Calculated properties

monoclinic CuC₄N₂H₄Cl₂ (C2/m, #12) / r2SCAN+rVV10 shifted to the HSE06 gap / long-wavelength refractive index: 1.89 / high-frequency dielectric constant: 3.59 / refractive index at 589 nm: 1.95 / long-wavelength Δn: 0.226 / Δn(589 nm): 0.254 / Abbe's number: 19
monoclinic C₁₃H₂₂O (P2₁, #4) / r2SCAN+rVV10 shifted to the HSE06 gap / long-wavelength refractive index: 1.60 / high-frequency dielectric constant: 2.55 / refractive index at 589 nm: 1.61 / long-wavelength Δn: 0.048 / Δn(589 nm): 0.051 / Abbe's number: 67
rhombohedral Ba₂BiAlO₆ (R3̄m, #166) / r2SCAN shifted to the HSE06 gap / long-wavelength refractive index: 2.03 / high-frequency dielectric constant: 4.13 / refractive index at 589 nm: 2.11 / long-wavelength Δn: 0.013 / Δn(589 nm): 0.012 / direct absorption edge (α = 1 μm⁻¹): 3.04 eV
monoclinic RbNaMoS₄ (P2₁/m, #11) / r2SCAN+rVV10 shifted to the HSE06 gap / long-wavelength refractive index: 2.36 / high-frequency dielectric constant: 5.58 / refractive index at 589 nm: 2.71 / long-wavelength Δn: 0.046 / Δn(589 nm): 0.147 / direct absorption edge (α = 1 μm⁻¹): 2.43 eV
orthorhombic monosodium cyanamide (NaCN₂H) (Pbcm, #57) / r2SCAN shifted to the HSE06 gap / long-wavelength refractive index: 1.66 / high-frequency dielectric constant: 2.75 / refractive index at 589 nm: 1.68 / long-wavelength Δn: 0.470 / Δn(589 nm): 0.500 / Abbe's number: 41
tetragonal AgGa₂AsSe₂ (I4̄m2, #119) / r2SCAN+rVV10 shifted to the HSE06 gap / long-wavelength refractive index: 2.91 / high-frequency dielectric constant: 8.48 / refractive index at 589 nm: 3.15 / long-wavelength Δn: 0.017 / Δn(589 nm): 0.217 / direct absorption edge (α = 1 μm⁻¹): 0.94 eV
tetragonal Sr₄PbCl₁₀ (I4/m, #87) / r2SCAN+rVV10 shifted to the HSE06 gap / long-wavelength refractive index: 1.79 / high-frequency dielectric constant: 3.20 / refractive index at 589 nm: 1.82 / long-wavelength Δn: 0.001 / Δn(589 nm): 0.001 / Abbe's number: 35
monoclinic C₁₀H₁₀Cl₂N₆O₂Zn (P2₁/m, #11) / r2SCAN+rVV10 shifted to the HSE06 gap / long-wavelength refractive index: 1.78 / high-frequency dielectric constant: 3.16 / refractive index at 589 nm: 1.82 / long-wavelength Δn: 0.240 / Δn(589 nm): 0.267 / Abbe's number: 22
tetragonal Zn₂Fe₇O₁₂ (I4₁/amd, #141) / r2SCAN+U shifted to the HSE06 gap / long-wavelength refractive index: 2.19 / high-frequency dielectric constant: 4.81 / refractive index at 589 nm: 2.32 / long-wavelength Δn: 0.002 / Δn(589 nm): 0.001 / direct absorption edge (α = 1 μm⁻¹): 2.84 eV
triclinic C₉H₁₅NO₂ (P1, #1) / r2SCAN+rVV10 shifted to the HSE06 gap / long-wavelength refractive index: 1.59 / high-frequency dielectric constant: 2.53 / refractive index at 589 nm: 1.61 / long-wavelength Δn: 0.112 / Δn(589 nm): 0.119 / Abbe's number: 58
monoclinic C₁₀H₁₀N₂S₆Zn (C2/c, #15) / r2SCAN+rVV10 shifted to the HSE06 gap / long-wavelength refractive index: 1.93 / high-frequency dielectric constant: 3.71 / refractive index at 589 nm: 2.00 / long-wavelength Δn: 0.234 / Δn(589 nm): 0.282 / Abbe's number: 16
orthorhombic Ag₂O(SeO₄) (Pnnm, #58) / r2SCAN shifted to the HSE06 gap / long-wavelength refractive index: 2.61 / high-frequency dielectric constant: 6.79 / refractive index at 589 nm: 1.78 / long-wavelength Δn: 1.036 / Δn(589 nm): 3.698 / direct absorption edge (α = 1 μm⁻¹): 1.31 eV